Calculated properties

Experimentally, CaB6 (Pm-3m) has a formation enthalpy of -28.6 kcal/mol (298 K). With vdW-DF-cx, we obtain for calcium boride (Pm-3m, No. 221) an E<sub>form</sub> of -0.4 eV atom⁻¹.